Computed values

compound	symmetry	system	method	remark	result
Ni2In/6H-SiC(000-1) stack	-	-	r2SCAN	-	interfacial energy 0.87 J m-2
tetragonal CrMnFeGe	I-4m2	-	r2SCAN	-	Mn quadrupolar coupling magnitude 16.9 MHz; maximum manganese nuclear quadrupole resonance (NQR) frequency 5.07 MHz; EFG V_zz (Fe) 7.15 ×10²¹ V/m²; asymmetry parameter η of the Fe EFG tensor 0.00; EFG V_zz (Ge) 4.42 ×10²¹ V/m²; asymmetry parameter η of the Ge EFG tensor 0.00
GeV4S8	I-4m2	-	r2SCAN	-	effective mass of electrons along the crystallographic c axis 0.83 m0
C28H12F4N4O2S2	P-1	-	r²SCAN+rVV10 shifted to the HSE06 gap	-	photon energy at which the direct absorption coefficient reaches 10 μm⁻¹ 1.09 eV; α at 589 nm (direct transitions only) 17 per μm
orthorhombic Ni2RhPt3	Cmmm	-	r²SCAN + spin-orbit coupling	-	orbital moment of Rh for c-axis magnetisation 0.075 Bohr magnetons; local orbital moment on Rh for spin quantisation along the a axis 0.041 Bohr magnetons
RbMnCl2F	P4/mmm	-	r²SCAN + spin-orbit coupling	-	MCA constant 0.043 MJ/m³; magnetocrystalline anisotropy (MCA) 0.030 meV per magnetic atom
EuIr2B2	Fddd	193Ir Mössbauer spectrum	r2SCAN	-	Ir quadrupole splitting 4.64 mm/s; EFG V_zz (Ir) 29.9 ×10²¹ V/m²; asymmetry parameter η of the Ir EFG tensor 0.16
monoclinic SrLaVO4	Cc	-	r²SCAN+U shifted to the HSE06 gap	-	Abbe number 4.3
monoclinic MgGa2V3O8	C2/m	-	r²SCAN+U	-	asymmetry parameter η of the Mg EFG tensor 0.07; EFG V_zz (Ga) -0.79 ×10²¹ V/m²
trigonal SrVAsO6	P-31c	-	r²SCAN + spin-orbit coupling	The holes are so heavy that they may hop rather than move in bands, which the calculation assumes	thermoelectric power of the undoped crystal at 900 K -782 μV/K
Ta3AlC2 MAX phase	-	conduction-band electrons	HSE06 + spin-orbit coupling	-	maximum power factor per unit relaxation time (PF/τ) at room temperature 15 ×10¹⁰ W/(m K² s); maximum power factor per unit relaxation time (PF/τ) at 600 K 44 ×10¹⁰ W/(m K² s); maximum power factor per unit relaxation time (PF/τ) at 900 K 63 ×10¹⁰ W/(m K² s)
tetragonal VFe5Al2	I4/mmm	-	r²SCAN + spin-orbit coupling	-	MCA constant -0.017 MJ/m³; magnetocrystalline anisotropy (MCA) -0.0017 meV per magnetic atom
Sr6Au2NS	P21/c	197Au Mössbauer spectrum	r²SCAN+rVV10	-	Au quadrupole splitting -1.66 mm/s; EFG V_zz (Au) -14.3 ×10²¹ V/m²; asymmetry parameter η of the Au EFG tensor 0.76
monoclinic Nb2PtSi2	C2/m	-	r2SCAN	-	EFG V_zz (Pt) 14.9 ×10²¹ V/m²; asymmetry parameter η of the Pt EFG tensor 0.74
monolayer Bi2Se3/Pd(111)	-	-	r²SCAN+rVV10 with HSE06 band edges	the sheet didn't stay whole; this method failed a lab check: a barrier's change between two contacts, against spectra	n-type Schottky barrier height -0.567 eV; p-type Schottky barrier height 1.339 eV
film of Zn(0001) on TiO2-terminated cubic perovskite-type SrTiO3(001)	-	-	r²SCAN+rVV10	this method failed a lab check: a work of adhesion's change between two substrates	angle of contact 88 deg